DFT results

At the DFT-r2SCAN level, InSnY in No. 63 shows a L* value of 80, an a* value of 0.00, a b* value of 2 and a C* of 2. According to DFT-r2SCAN, Mg5Ga2Bi in I4/mcm has a bulk resistivity times mean free path along the axis where the product is largest of 23.5 ×10⁻¹⁶ Ω m². At the DFT-r2SCAN level, Ca₄Ge₆Pt₇ in No. 229 shows an electric field gradient Vzz at Ca of 5.28 ×10²¹ V/m², a ηQ(Ca) of 0.00, an absolute value of the nuclear quadrupole coupling constant of calcium of 5.21 MHz, a highest ν_NQR(Ca) of 1.12 MHz, an electric field gradient Vzz at Ge of 2.05 ×10²¹ V/m² and a ηQ(Ge) of 0.00. According to DFT-r2SCAN, Ir₂ScY in No. 123 has a bare conduction-electron plasma energy Ep of 5.36 eV, a minimum Drude plasma frequency over polarization directions of 4.74 eV, a lowest plasmon excitation energy of 11.95 eV, a plasmonic quality factor −ε1/ε2 at 633 nm of 0.81, a percentage of solar radiation absorbed by an opaque slab of 37 % and a visible light transmission (VLT) through a 10 nm film of 43 %. According to DFT-r2SCAN, Mg4AgAu2 in R-3m has a reflection dip wavelength λ_dip of 490 nm and a minimum reflectance of the dip of 61 %. At the DFT-r2SCAN level, Au₂BaO₁₆S₄ in No. 12 shows a density-of-states mass of conduction electrons of 18 m₀, an effective conduction band density of states (300 K) of 1.9e+21 per cm³, a spacing of the two lowest CBs of 0.05 eV, an effective mass of holes of 8.7 m₀, a m*_DOS,h of 12 m₀ and a VB effective density of states at room temperature of 1.1e+21 per cm³. According to DFT-r2SCAN, Zr5Si2As2 in Cmce has a volume of 19.1 Å3/atom. According to r²SCAN+U, Ca2CoWO6 in C2/m has a maximum spin moment within an atomic sphere of 2.61 μB.